PBEsol on HSE06 geometries predicts that the Va(N)-B(N) associate in h-BN [P6₃/mmc] (at the measured lattice, charge 0, spin 1/2, about Cs symmetry, nucleus: B with 2 N at 1.44 to 1.47 Å and 1 B at 1.63 Å, 1.63 Å from the atom with the most spin) has an isotropic hyperfine parameter a for ¹¹B of -9.92 MHz, an axial part b of the boron-11 hyperfine tensor (where A∥ = a + 2b) of 3.20 MHz, a CQ(¹¹B) of 4.14 MHz and an atomic spin population (Voronoi partitioning) of 0.059 electrons.